Ba5Ta2O10 in Ama2
functional: r2SCAN meta-GGA
mean atomic volume: 17.2 A^3/atom

scheelite CaWO$_{4}$, H$_{\mathrm{i}}$ defect
functional: derived from HSE06, and from the study of a defect (r2SCAN, against HSE06's band edges)
E$_{form}$(H⁺) at the H donor level: 2.34 eV